Relaxed structures from a DFT study of N on O's site near the interface of amorphous HfO2 on amorphous InGa3Zn2O8

They can include metastable forms and reference structures, such as a clean host or a free molecule. Learned potentials proposed many of the starting structures, and made any amorphous part.

A periodic cell (Ga60Hf80In20NO319Zn40, charge +3, net moment 2 μB), relaxed in HSE06:
520
Lattice="11 11 0 -11 11 0 0 0 25.96" pbc="T T T"
O 6.28 8.356 0.075
Ga 0.856 4.786 0.203
Ga 0.861 15.895 0.22
O 0.633 1.288 0.276
O 0.576 12.408 0.505
Ga -9.158 9.332 0.562
Ga 1.812 9.316 0.574
O -6.646 10.98 0.645
O 4.514 5.718 0.748
O 4.334 10.916 0.657
O 4.521 16.739 0.746
O 0.579 7.974 0.78
O -0.713 5.786 0.906
O 3.448 8.427 0.927
O -7.513 8.459 0.893
O 0.546 19.056 0.86
In -1.281 2.397 1.013
Zn 4.811 12.819 0.97
Zn -6.195 12.889 1
O -0.706 16.851 0.999
In -1.371 13.447 1.065
O -3.251 9.927 1.312
O 7.685 9.925 1.397
O 1.843 5.475 1.668
O -3.795 5.829 1.671
Zn -3.869 7.951 1.746
O 1.863 16.589 1.669
Zn 7.074 7.92 1.845
In -1.199 9.808 1.839
Zn -3.698 11.815 1.761
Zn 7.295 11.81 1.779
O -3.796 16.838 1.767
In -1.212 20.764 1.847
O 1.007 10.325 1.925
O -9.917 10.384 1.914
Ga -9.579 12.301 2.037
Zn 5.731 15.543 2.007
Ga 4.499 9.747 2.122
Ga -6.412 9.784 2.078
O 3.185 12.942 2.103
O -7.827 13.023 2.14
Zn -5.276 15.577 2.149
Ga 0.52 6.745 2.24
Ga 1.398 12.303 2.195
O -4.778 13.628 2.193
O 6.222 13.601 2.161
O 0.608 3.03 2.259
O -1.928 7.729 2.322
Zn 2.708 14.829 2.342
Ga 0.531 17.806 2.327
O 9.415 11.829 2.391
In 3.508 17.811 2.408
O -1.964 18.751 2.383
O -2.091 3.685 2.479
Ga -2.094 5.567 2.503
In 3.461 6.755 2.459
O -1.662 11.871 2.47
O 0.854 14.152 2.602
O -2.094 14.707 2.555
Ga -2.062 16.588 2.602
Zn 2.674 3.828 2.685
O -5.665 8.101 2.774
O 5.209 8.058 2.901
O 5.739 11.033 3.009
O -5.163 11.053 3.003
O 1.708 7.816 3.162
O 1.754 18.893 3.173
O 4.173 15.758 3.292
O 4.226 4.933 3.398
O -7.583 10.176 3.445
O -0.401 5.761 3.509
O 3.302 10.162 3.46
Zn 7.597 13.835 3.585
O -0.353 16.793 3.599
Ga 1.477 9.628 3.718
Ga -9.427 9.733 3.677
Zn -6.911 12.027 3.686
Zn 4.027 12.005 3.692
Zn -3.441 13.91 3.682
Ga 0.184 4.036 3.771
O -0.703 9.623 3.962
O 1.131 11.723 4.041
O -9.775 11.8 4.019
O -0.711 20.63 3.959
Ga 0.375 15.165 4.077
O -2.795 5.944 4.291
O -2.778 17.064 4.349
In 10.123 11.771 4.397
O 1.885 4.224 4.537
In -1.91 7.886 4.454
Ga -4.217 10.653 4.513
Ga 6.696 10.656 4.516
In -0.943 11.802 4.49
In -1.987 18.99 4.53
Ga -5.419 7.841 4.628
O 3.717 17.944 4.622
O -3.827 8.882 4.66
O 8.008 11.982 4.748
Ga 5.406 7.87 4.751
O 7.056 8.907 4.759
O -0.751 2.949 4.912
O 3.484 6.908 4.945
O -2.974 12.01 4.966
O -0.668 13.978 5.041
Ga 3.655 16.088 5.061
Ga 3.422 5.048 5.165
O -7.255 13.045 5.223
O 3.554 13.048 5.187
O -4.32 14.646 5.184
O 1.836 15.714 5.164
O 6.794 14.342 5.267
O -9.294 9.365 5.508
Ga -3.713 5.09 5.605
O -5.044 6.349 5.627
O 1.605 9.341 5.588
Ga -3.721 16.276 5.673
O 5.945 6.506 5.819
Ga 2.91 19.085 5.811
O 5.761 11.424 5.931
O -5.102 11.259 5.995
In 1.834 12.209 5.977
In -9.042 12.373 5.965
Ga 2.723 8.047 6.154
Zn 4.969 13.796 6.196
Zn -5.885 13.945 6.202
O -6.32 8.696 6.256
O 4.525 8.803 6.322
O -0.155 0.219 6.386
O -1.267 7.907 6.4
O -0.251 11.323 6.52
Ga 7.377 12.575 6.451
O -1.23 18.859 6.466
Ga -0.587 3.526 6.641
Zn -0.026 9.335 6.641
Zn 0.133 20.212 6.617
O 4.242 15.523 6.729
O 4.037 4.533 6.822
Ga -3.539 12.14 6.813
Ga -0.604 14.316 6.834
Ga -6.237 10.375 7.105
Ga 4.667 10.494 7.08
Zn 1.639 16.292 7.079
O -0.439 5.231 7.183
O 2.282 18.174 7.249
O -2.042 2.465 7.281
O 0.916 2.633 7.267
O -3.058 5.204 7.335
Zn -5.213 7.184 7.329
O -7.938 11.082 7.316
O 1.007 13.549 7.31
O -0.262 16.045 7.316
Zn 5.555 7.384 7.442
O 8.102 10.938 7.423
O 2.968 11.115 7.38
O -2.903 16.297 7.365
Ga -1.882 6.658 7.597
O -1.944 13.324 7.641
O -4.663 13.353 7.626
Ga -1.441 17.438 7.59
O 1.96 7.452 7.709
Ga 9.731 11.751 7.693
O 6.284 13.415 7.686
O -2.699 10.774 7.809
O -3.551 7.689 8.175
Ga -1.067 11.592 8.231
Zn 0.915 5.868 8.298
O 7.059 7.978 8.489
O 0.674 20.336 8.528
Ga 7.316 9.764 8.614
O -5.228 10.402 8.623
Ga 4.2 4.738 8.729
O 0.322 9.929 8.674
O 5.604 10.535 8.694
In -3.333 14.678 8.75
Ga 4.296 15.541 8.674
In -3.314 3.623 8.831
O -6.333 6.581 8.793
O 4.418 6.72 8.847
Ga -3.589 9.422 8.843
Ga -8.802 10.352 8.77
Ga 2.116 10.479 8.893
Zn 1.801 13.888 8.948
O 2.422 15.91 8.875
Ga 3.023 18.353 8.936
Zn 0.775 2.286 9.103
O 3.859 13.73 9.12
O -0.789 6.97 9.159
Zn 5.489 12.532 9.204
O -7.081 13.992 9.25
Zn -5.536 12.63 9.278
O -1.014 18.031 9.347
O -0.868 1.126 9.394
Ga 2.765 7.458 9.446
O -7.559 9.134 9.381
O 3.393 9.27 9.419
O -4.969 15.809 9.443
O 5.98 15.567 9.594
O 2.336 5.506 9.679
O -9.291 11.68 9.877
Ga 0.362 19.178 9.912
Ga -0.322 8.739 10.019
O -1.798 4.137 10.147
In 6.23 6.775 10.129
O -2.109 9.36 10.138
O 1.956 11.863 10.064
O -1.09 12.011 10.059
In -4.706 6.559 10.249
O 8.327 10.066 10.165
O -3.849 13.147 10.196
O 1.766 18.01 10.212
O 7.366 12.973 10.345
O -4.666 8.784 10.473
Ga -1.453 5.896 10.574
O 1.292 7.903 10.609
Ga -6.237 9.85 10.603
Ga 8.763 11.819 10.568
O 0.924 14.382 10.64
O -2.235 15.307 10.556
O 1.081 3.185 10.723
Ga 4.625 10.05 10.655
O -6.398 11.667 10.711
Ga 1.654 16.161 10.753
Ga -1.589 16.997 10.824
O 4.872 11.888 10.945
In -7.944 13.024 10.873
Ga -2.689 11.973 10.996
O -2.855 6.858 11.115
O 6.044 8.846 11.108
In 3.217 13.27 11.142
Zn 0.468 11.475 11.181
O -2.995 18.058 11.325
Ga 1.784 4.873 11.414
Zn -10.366 11.196 11.509
O 3.242 15.388 11.452
O 0.502 20.224 11.469
Ga -3.145 8.849 11.643
Ga 7.869 8.896 11.561
O -0.061 5.425 11.658
O 4.835 6.457 11.656
Zn -3.658 14.519 11.748
O -0.018 16.68 11.697
In -0.757 3.263 11.888
O 0.045 9.626 11.879
O -5.773 6.52 11.985
Zn 6.24 13.166 11.956
O 3.641 9.427 12.114
O 9.847 12.151 12.072
In -0.616 14.202 12.113
O 3.261 3.754 12.194
O -3.385 10.753 12.177
O -6.723 9.35 12.309
Ga 4.664 4.914 12.53
Ga 1.103 8.068 12.523
O -2.468 13.085 12.517
O -8.876 11.953 12.564
Ga 4.547 15.98 12.57
Zn 4.952 8.1 12.671
O 2.024 6.317 12.82
O 0.225 12.329 12.93
O 8.618 9.537 13.013
O 3.092 12.418 13
O -4.935 14.892 13.048
Ga 1.054 19.344 12.989
Zn -5.473 8.083 13.133
O 5.473 14.457 13.086
O 1.993 17.733 13.064
O 6.064 10.787 13.23
N 6.892 11.682 13.159
O 0.889 3.661 13.306
O -3.55 8.308 13.31
O -0.493 7.406 13.431
O 1.105 14.831 13.443
O -1.748 4.265 13.488
Zn -7.721 10.406 13.487
Zn -0.543 10.489 13.493
Zn 3.575 10.606 13.529
O -1.491 15.443 13.609
Zn 8.918 11.373 13.705
Hf -0.012 5.462 13.824
Hf 0.186 16.677 13.871
O -0.407 18.67 13.869
Hf 2.349 2.398 14.005
Hf -3.464 11.851 14.061
O 1.93 8.504 14.216
Hf 1.743 13.192 14.194
O 4.363 5.424 14.305
Zn -2.12 7.717 14.402
O -8.836 8.912 14.412
O 4.182 16.323 14.368
O 4.877 8.029 14.585
Zn -1.871 19.665 14.641
Hf 3.022 6.846 14.719
O -2.043 10.689 14.739
O -7.536 11.72 14.847
Hf 3.099 17.978 14.795
O -6.122 7.972 14.967
O -5.002 12.98 14.956
O -10.54 10.669 15.122
O -4.714 10.481 15.196
O 0.401 10.544 15.177
Hf -5.557 14.91 15.184
O -1.809 2.063 15.294
O 1.479 5.653 15.297
O -2.255 13.156 15.27
Hf 5.165 14.772 15.282
Hf -2.54 3.995 15.418
O 3.19 10.659 15.354
O 1.631 16.634 15.355
O 1.139 2.178 15.495
O 8.869 10.636 15.54
O 6.728 13.48 15.47
O -7.556 14.296 15.475
O -4.24 5.116 15.624
O -1.143 5.598 15.572
O 3.201 13.864 15.592
Hf -2.119 15.192 15.595
O -3.902 16.052 15.613
O -0.879 16.74 15.676
O 6.029 10.578 15.838
O 0.76 12.898 15.934
O -2.92 7.9 16.113
O 7.887 8.104 16.076
Hf -0.958 11.817 16.146
Hf 5.963 8.531 16.162
Hf 1.528 9.313 16.159
Hf -6.061 11.589 16.205
Hf -0.341 1.031 16.306
Hf -4.787 8.697 16.331
Hf 7.562 11.884 16.433
Hf 1.162 20.308 16.359
O 2.884 7.71 16.589
O 2.508 18.581 16.706
O -0.008 7.931 16.771
O -0.231 18.89 16.816
Hf 4.304 11.127 16.902
Hf 0.363 5.898 16.977
Hf 2.047 3.075 17.094
O 0.016 3.774 17.061
O 0.062 14.942 17.131
Hf 0.624 17.007 17.051
O -5.547 14.961 17.212
Hf 1.906 13.958 17.315
O 5.16 14.991 17.294
O 5.491 7.017 17.444
O -6.189 9.811 17.369
O -2.663 4.122 17.479
O -0.423 21.261 17.535
O -5.542 7.211 17.598
O -0.896 10.324 17.592
O -2.514 15.281 17.623
O -4.859 12.203 17.706
Hf -4.284 5.523 17.784
Hf -1.899 8.457 17.804
O 4.982 9.457 17.826
O -8.659 10.028 17.761
O 2.491 10.256 17.761
O 5.983 12.131 17.843
Hf -1.934 19.525 17.771
O 2.115 4.957 17.897
O 9.182 12.499 17.856
O -1.437 12.785 17.922
O -7.438 12.859 17.856
Hf -4.168 16.487 17.87
O -3.608 9.568 18.008
O 3.493 12.743 18.046
O 0.995 1.549 18.063
O 2.166 15.838 18.1
O 7.895 10.2 18.221
Hf -7.391 8.151 18.375
Hf 3.661 7.924 18.515
O -2.806 6.725 18.621
Hf -1.044 3.423 18.741
O -2.793 17.913 18.661
O 1.056 12.715 18.765
O -0.301 5.631 18.88
Hf -5.672 13.763 18.87
Hf -0.967 14.622 18.872
O -0.281 16.798 18.931
Hf 5.21 13.844 18.966
O 1.69 7.538 19.109
O 1.612 18.666 19.13
Hf -8.29 11.439 19.213
Hf -4.415 10.992 19.336
Hf 9.893 11.095 19.281
Hf -0.82 11.45 19.294
O 6.053 15.734 19.535
O 3.846 6.283 19.633
O -0.933 8.264 19.599
Hf 2.628 11.451 19.561
O -4.851 15.674 19.553
O -1.023 19.718 19.624
Hf 6.547 11.092 19.663
O 3.771 17.495 19.669
Hf 1.714 5.542 19.872
O -6.303 11.891 19.94
O -4 13.051 19.895
O 6.91 13.15 19.936
Hf 1.723 16.727 19.937
O -7.545 9.489 20.001
O 0.782 3.722 20.107
O -2.192 4.357 20.101
O 3.441 9.389 20.076
O 0.833 10.566 20.12
O -10.207 10.782 20.102
O -0.996 1.904 20.246
O -2.516 10.771 20.168
O 4.633 11.944 20.151
O -2.198 15.53 20.203
Hf -1.624 6.346 20.369
O 0.683 14.968 20.361
O -1.134 13.094 20.525
O -6.808 14.387 20.451
O 4.082 14.443 20.515
Hf -1.588 17.454 20.468
Hf 0.828 8.611 20.622
O 8.335 10.995 20.613
Hf 0.865 19.823 20.634
O -4.769 9.761 20.986
O -8.604 12.553 21.012
O 6.185 9.731 21.13
Hf 4.714 5.255 21.223
Hf 4.641 16.365 21.188
O 0.324 6.617 21.291
O -2.901 7.619 21.349
O 2.278 12.594 21.269
Hf -3.372 14.284 21.343
O 0.314 17.841 21.317
Hf 0.576 2.187 21.423
Hf 7.559 14.402 21.389
O -2.942 18.648 21.388
Hf 0.516 13.434 21.617
O 2.617 5.509 21.697
Hf -6.592 9.065 21.826
O 2.593 16.633 21.763
Hf 4.358 9.006 21.915
Hf -2.826 9.57 21.852
O 5.278 7.142 22.03
O -5.717 7.197 22.014
O -0.688 9.431 21.98
Hf 8.168 9.562 22.017
Hf -6.795 12.978 22.003
O -4.526 4.915 22.065
O 2.285 8.327 22.112
Hf 4.147 13.034 22.13
O -4.4 15.869 22.072
O 2.295 19.466 22.115
O -0.685 20.479 22.061
O -2.05 5.448 22.324
O -1.904 16.614 22.439
O -6.76 10.953 22.511
O -4.786 13.145 22.518
O 4.131 10.942 22.562
O 6.149 13.175 22.557
O -2.352 2.746 22.945
Hf -3.788 6.652 22.934
O -6.789 14.945 22.917
O 0.417 3.416 23.018
O -2.318 13.839 23.012
O 4.126 14.991 22.957
Hf -3.774 17.615 22.982
Hf 1.646 6.657 23.075
Hf 1.633 17.802 23.12
O 0.485 0.885 23.179
O 0.467 14.531 23.246
O 0.392 11.973 23.321
O -3.738 8.669 23.509
O -2.274 10.721 23.514
O 7.266 8.623 23.635
O 8.723 10.714 23.654
Hf -0.279 10.133 23.795
Hf -1.361 4.333 23.851
Hf -0.268 21.166 23.876
O 0.375 8.153 23.958
O -6.698 8.921 23.995
O -7.833 12.686 23.982
Hf -1.389 15.421 23.977
O 0.344 19.21 24.045
O 4.253 8.892 24.053
O 3.146 12.712 24.117
O 3.133 6.319 24.39
Hf -3.914 13.174 24.417
Hf 7.077 13.155 24.419
O 3.107 17.372 24.425
O 0.309 5.722 24.466
O 5.82 5.935 24.515
O -5.197 5.954 24.495
Hf -7.053 10.849 24.549
O 0.322 16.811 24.549
Hf 1.264 2.192 24.586
O -2.439 6.448 24.616
Hf 3.898 10.827 24.588
O -4.908 11.281 24.645
O 6.057 11.27 24.668
O -2.446 17.399 24.728
Hf 4.144 4.461 24.803
Hf 1.241 13.191 24.753
Hf 4.13 15.49 24.835
O -9.055 10.248 24.953
O 1.871 10.297 24.991
O -2.945 3.85 25.086
Hf -3.463 9.958 25.153
O -2.953 14.841 25.2
Hf -6.332 7.475 25.339
Hf 7.487 9.953 25.255
O 2.322 3.804 25.443
Hf -0.773 7.31 25.367
Hf 4.647 7.428 25.393
O -5.582 13.974 25.401
O 5.42 14.003 25.421
O -0.321 3.45 25.473
O -1.352 9.362 25.511
Hf -0.812 18.345 25.459
O -0.325 14.526 25.605
O 2.338 14.825 25.597
O -1.395 20.37 25.613
Zn -3.74 5.45 25.771
O -4.669 8.38 25.935
O -2.82 12.216 25.897
O 8.149 12.217 25.922
Zn -3.791 16.432 25.873
